Computed values

CuAu-I ordered GaInAs2 by PBEsol → density 5.468 g/cm³, mean nearest-neighbor separation 2.513 Å, unit-cell edge length a 4.146 Å, unit-cell parameter c 5.909 Å, mean As-site bond distance (CN = 4) 2.547 Å
BeLiAgS2 (I-4m2) by PBEsol → density 4.177 g/cm³, mean nearest-neighbor separation 2.365 Å, unit-cell edge length a 3.560 Å, unit-cell parameter c 11.79 Å, mean Be-site bond distance (CN = 8) 2.361 Å
Al4RhNi3 (Im-3m) by PBE → density 6.390 g/cm³, mean nearest-neighbor separation 2.537 Å, unit-cell edge length a 5.859 Å, mean Ni-site bond distance (CN = 8) 2.537 Å
HfWS3Te (P-6m2) by PBE+D3(BJ) → density 7.977 g/cm³, mean nearest-neighbor separation 2.575 Å, unit-cell edge length a 3.306 Å, unit-cell parameter c 25.78 Å, mean Hf-site bond distance (CN = 6) 2.707 Å